{"compound": "AgPdO₂", "space_group": "Pmmm, no. 47", "method": "DFT (r2SCAN)", "near-Fermi-level density of states (DOS, window half-width ≈ 0.2 eV) [states/eV per atom]": 0.402, "average v_F [10⁵ m/s]": 3.380, "G_Hill [GPa]": 20.84, "Young's modulus (Voigt–Reuss–Hill average) [GPa]": 59.50, "Poisson's ratio (Voigt–Reuss–Hill average)": 0.427, "polycrystalline longitudinal sound velocity [km s⁻¹]": 4.685}
{"compound": "ScSe", "space_group": "P6₃/mmc, no. 194", "method": "rSCAN", "near-Fermi-level density of states (DOS, window half-width ≈ 0.2 eV) [states/eV per atom]": 0.470}
{"compound": "BaNi₂P₂", "space_group": "I4/mmm, no. 139", "system": "(001)-plane biaxial strain: +2.4%", "method": "PBEsol+SOC", "near-Fermi-level density of states (DOS, window half-width ≈ 0.2 eV) [states/eV per atom]": 0.709}
{"compound": "Ti₄AuAsC₂", "space_group": "P6̄m2, no. 187", "system": "constrained to the Ti₄AuAsN₂ lattice", "method": "DFT (PBEsol)", "near-Fermi-level density of states (DOS, window half-width ≈ 0.2 eV) [states/eV per atom]": 0.694}